Computed values

Compound & Symmetry & Case & Method & Remark & Surface energy γ [J m⁻²] \\
\hline
Ba-Ca-Sn compound BaCa₂Sn & No. 63 & (110) facet, thickness t = 9.5 Å & r2SCAN+SOC & doubtful: it includes the strain energy of another functional's geometry & 0.69 \\
rhodium platinum antimonide (RhPt₃Sb₈) & No. 148 & (0001) facet, thickness t = 11.1 Å & SOGGA & - & 1.17 \\
Mg-Sc-Zn compound Mg₄ScZn₅ & No. 123 & (110) facet, thickness t = 6.9 Å & PET-OMat-S (machine-learned potential) & doubtful: the cells may differ in a second way, such as a distortion that only some of them made, so their differences needn't come from the stated change & 0.74 \\
inverse trirutile Cr₂WO₆ & No. 136 & (100) facet, thickness t = 4.6 Å & DFT (r2SCAN) & not the ground state & 1.44 \\
Mg2YAs2 & P-3m1 & (0001) surface, 13.7 Å film & HSEsol & doubtful: it includes the strain energy of another functional's geometry & 0.73 \\
Cu8P & I4/mmm & (100) surface, 11.3 Å film & r2SCAN+D3(BJ) & - & 2.14 \\
Ru-Ir compound RuIr & No. 51 & (001) facet, thickness t = 14.1 Å & DFT (PBEsol) & - & 3.17 \\
Ir-Pt compound IrPt₈ & No. 139 & (110) facet, thickness t = 11.7 Å & HISS & doubtful: it includes the strain energy of another functional's geometry & 1.98 \\
ordered Mg₀.₂₅Cd₀.₇₅S₀.₅Te₀.₅ & No. 8 & (010) facet, thickness t = 8.7 Å & hybrid DFT (HSE06) & - & 0.30 \\
TiTaO4 & P2/c & (010) surface, 11.3 Å film & DFT (r2SCAN) & - & 1.45 \\
Mo-Cr compound MoCr₄ & No. 87 & (100) facet, thickness t = 9.7 Å & DFT (PBEsol) & - & 3.51 \\
zirconium titanium telluride (ZrTiTe₃) & No. 11 & (010) facet, thickness t = 9.5 Å & DFT (PBEsol) & - & 0.75 \\
Pt-Sn compound Pt₇Sn₃ & No. 12 & (100) facet, thickness t = 22.8 Å & r2SCAN+SOC & - & 0.94 \\
Zr2AuAl2 & P4/mbm & (100) surface, 9.8 Å film & HISS+SOC & doubtful: it includes the strain energy of another functional's geometry & 2.07 \\
half-Heusler VRuSb & F-43m & (110) surface, 12.7 Å film & HISS & doubtful: it includes the strain energy of another functional's geometry & 1.92 \\
In2Te & Cmcm & (100) surface, 6.5 Å film & DFT-LDA & doubtful: it includes the strain energy of another functional's geometry & 0.37 \\
Ti-Ir-Rh compound Ti₂IrRh & No. 63 & (001) facet, thickness t = 4.3 Å & BEEF-vdW & doubtful: it includes the strain energy of another functional's geometry & 2.00 \\
SrMoNiP2 & I-4m2 & (100) surface, 5.8 Å film & PET-OMat-S (machine-learned potential) & - & 1.35 \\
eta-Mn₃N₂ & No. 139 & (101) facet, thickness t = 5.4 Å & DFT (PBEsol) & not the ground state; doubtful: the cells may be in different spin or electronic states, so their differences needn't come from the stated change & 1.48 \\
V3W5 & P4/mmm & (110) surface, 10.9 Å film & DFT (r2SCAN) & - & 3.30 \\
SrH₄N₂ & No. 141 & (001) facet, thickness t = 5.5 Å & optPBE-vdW & - & 0.47 \\
ordered Cd₀.₅Hg₀.₅S & No. 122 & (110) facet, thickness t = 6.2 Å & DFT (r2SCAN) & - & 0.38 \\
Ga5PAs3Sb & Imm2 & (010) surface, 8.1 Å film & DFT (r2SCAN) & - & 0.68 \\
Pt-Cu compound Pt₅Cu₄ & No. 139 & (110) facet, thickness t = 11.4 Å & r2SCAN+D3(BJ)-ATM & - & 2.13 \\
Sr-Ca-Rh compound SrCa₃Rh & No. 2 & (001) facet, thickness t = 14.1 Å & hybrid DFT (HSE06) & doubtful: it includes the strain energy of another functional's geometry & 0.44 \\
ordered InP₀.₇₅As₀.₂₅ & No. 160 & (112̄0) facet, thickness t = 6.3 Å & DFT (r2SCAN) & - & 0.72 \\
Nb-W-Mo compound Nb₂W₄Mo₃ & No. 164 & (101̄0) facet, thickness t = 7.8 Å & WC & doubtful: it includes the strain energy of another functional's geometry & 3.40 \\
Sc-Ag-Zn-Ga compound Sc₄Ag₂ZnGa & No. 166 & (112̄0) facet, thickness t = 11.8 Å & DFT (PBEsol) & - & 1.35 \\
Ir-Rh-Ni-Al compound IrRhNi₂Al₄ & No. 123 & (110) facet, thickness t = 4.1 Å & DFT-LDA & doubtful: it includes the strain energy of another functional's geometry & 2.32 \\
V5Cr3 & P4/mmm & (110) surface, 4.1 Å film & DFT (r2SCAN) & - & 3.04 \\
RhCu5 & R32 & (10-10) surface, 6.4 Å film & DFT (PBEsol) & - & 2.06 \\
florenskyite (TiFeP) & - & (001) facet, thickness t = 6.7 Å & DFT (r2SCAN) & doubtful & 2.19 \\